We ran one-shot HSE06 on r2SCAN+rVV10 orbitals and geometries on a polar o-phase (Pca21) Hf0.5Zr0.5O2 (111) film with 5 layers of metal ions and vacuum on both sides (c-axis polarization, alternating hafnium and zirconium planes, HF uptake of 1 per 45 Å² per side) (remark: not checked against measurements; includes the effect of the field from its faces' net charge) and found that its excess energy per surface area (mean of both faces, relative to the crystal and free HF at 0 K) is 0.581 J/m², its energy relative to the bulk monoclinic (P21/c) phase and free HF at 0 K is 230.7 meV per cation and its energy change from the bare film (per HF taken up, negative if favorable) is -2.023 eV.
We ran r2SCAN+rVV10 on a polar o-phase (Pca21) HfO2 (101) film with 8 layers of metal ions and vacuum on both sides (top and bottom surfaces each with 1 adsorbed HF per 36 Å² cell, polar direction c) (remark: not checked against measurements; includes the effect of the field from its faces' net charge) and found that its excess energy per surface area (mean of both faces, relative to the crystal and free HF at 0 K) is 1.005 J/m², its energy relative to the bulk monoclinic (P21/c) phase and free HF at 0 K is 330.1 meV per cation and its energy change from the bare film (per HF taken up, negative if favorable) is -3.100 eV.
When a substrate-free film of 2 cation layers cut parallel to (0001) from a wurtzite-type AlN crystal (P63mc) (2×2 cell, with 1 × (N³⁻ added on the positive face and N³⁻ taken off on the negative face) per 33 Å² cell, faces named by its polarization as cut) is calculated with PBEsol on r2SCAN+rVV10 geometries (remark: not checked against measurements; unsure, as the film's gap is nearly or fully closed in r2SCAN+rVV10; the film left that phase as it relaxed, and what it became depends on the search; the phase may yet survive in DFT), the excess energy per surface area (mean of both faces, relative to the crystal) is 3.065 J/m², the energy relative to the bulk wurtzite (P63mc) phase is 1593.8 meV per cation and the vacuum level at the polarization's positive face minus that at its negative face is 0.41 eV.
We ran r2SCAN+rVV10 on a free-standing (101) film of 8 cation layers cut from polar orthorhombic (Pca21) ZrO2 (polar axis c, at -1.5% biaxial strain, bare, faces named by its polarization as cut) (remark: not checked against measurements; the film left that phase as it relaxed, and what it became depends on the search) and found that its excess energy per surface area (mean of both faces, relative to the equally strained crystal) is 2.045 J/m², its energy relative to the bulk monoclinic (P21/c) phase without strain is 627.2 meV per cation and its vacuum level at the polarization's positive face minus that at its negative face is 0.01 eV.